According to DFT-r2SCAN, the (110) surface of ordered Hf$_{0.5}$Ti$_{0.5}$N in P4/mmm, No. 123 (4.4 Å film) has a vacuum work function of 2.61 eV.
At the PBE0@PBE level, the (100) surface of Ga$_{3}$As$_{2}$Sb in Imm2, No. 44 (6.2 Å film) shows an electron affinity χ of 4.17 eV.
At the DFT-PBEsol level, ordered Al$_{0.75}$Ga$_{0.25}$Sb in P-43m, No. 215 shows a Hill-averaged shear modulus G$_{H}$ of 29.35 GPa, a Hill-averaged Young's modulus of 74.44 GPa, an elastic tensor component C$_{11}$ of 80.77 GPa, an elastic tensor component C$_{12}$ of 39.89 GPa and an elastic tensor component C$_{44}$ of 37.40 GPa.
At the revPBE level, the (010) surface of Ca2CuO3 in Immm (5.7 Å film) shows a density of states within about 0.2 eV of the Fermi energy of 0.359 states/eV per atom.